Calculations on La₂MoO₆ (C2/c) with r2SCAN meta-GGA yield an E(VB) − E(VB−1) of 0.27 eV. Calculations on Mg₃Pt₃Al (Cmmm) with r2SCAN meta-GGA yield a main component Vzz of the EFG tensor at Al of 1.45 ×10²¹ V/m², a ηQ(Al) of 0.65, an Al quadrupolar coupling constant CQ (absolute value) of 5.14 MHz and a highest NQR transition frequency for Al of 1.44 MHz. With r2SCAN meta-GGA, we obtain for V₄GeC₂P (P-6m2) a real part of the dielectric constant at a wavelength of 633 nm of -0.37 and an optical dielectric constant (imaginary part, 633 nm) of 18. Calculations on Pr5Ni19 (R-3m) with r2SCAN meta-GGA yield a bulk modulus B of 140 GPa. With r2SCAN meta-GGA, we obtain for the 197Au Mössbauer resonance in ScPdAuSn (F-43m) an electric quadrupole splitting at the gold nucleus of 0.00 mm/s. Calculations on LaAcCuSe₄ (P2₁/m) with r²SCAN+rVV10 yield a mean La Bader volume of 21.4 Å3, a mean Cu Bader volume of 13.6 Å3, a mean Ac Bader volume of 24.5 Å3 and a mean Se Bader volume of 29.9 Å3. Calculations on AgAuSn₂ (R3m) with r2SCAN meta-GGA yield a bandwidth of hyperbolic dispersion of 0.00 eV and a mean interband ε″ (800–2500 nm) of 49. With r2SCAN meta-GGA, we obtain for Rh₃ZnIn₂ (P4/mmm) an atomic volume of 15.4 A^3/atom. Calculations on Ta₂CrRu₅B₂ (P4/mbm) with r2SCAN meta-GGA yield a density of states at the Fermi energy of 0.35 per eV per atom. Calculations on BaCaGa (I4mm) with r2SCAN meta-GGA yield a NN Ca–Ga separation of 3.15 Å and a NN Ba–Ga separation of 3.50 Å. With r2SCAN meta-GGA, we obtain for BaCu6As4 (I4/mmm) a reflectance at 450 nm of 20 %, a reflectance at 550 nm of 21 %, a reflectance at 633 nm of 69 % and a reflectance at 650 nm of 72 %. With r²SCAN+U+rVV10, we obtain for NaTl2MnCl6 (I4/m) a conduction-band effective mass of 4.30 m₀.